Simulation summary

Task: estimate the HSE result for Cd on Al's site in Ga7AlAs8 [F-43m] (an ordered alloy) (remark: not checked against measurements).
Answer: most positive thermodynamically stable charge state 0.00 e and lowest thermodynamically stable charge state -1 e

Task: estimate the DD-RSH-CAM result for the Hf_Pb defect in galena (lead(II) sulfide) (remark: a further charge may be stable; this method missed its lab check).
Answer: most positive thermodynamically stable charge state 2 e and lowest thermodynamically stable charge state 0.00 e